DFT results

Crystal, System, Method, Remark, "Absolute IR intensity A per cell (E ∥ surface, both directions summed) [km/mol]"
low-cristobalite SiO2(101) (single-silanol coverage: 4.9 nm⁻²), "band of the O-H stretch of OH bonded to Hf (mixed with the O-H stretch of OH bonded to Hf and In; one mode per cell) at the reacting site after the step Hf-O-H* + InMe3 → Hf-O-InMe2* + CH4 (earlier: HfCl4 binds at O-H and loses Cl as HCl, then H2O replaces the grafted group's Cl with OH, releasing HCl (three times)), cell covering 1.6 square nanometres", DFT (PBEsol), "not checked against measurements; noisy force constants; the product may have lower forms; rough, from few k-points", 130